Simulation summary

## (010)-oriented Na2PtTe2 surface (#36), 11.4 Å film
HSE06 results
calculated smallest direct gap: 1.495 eV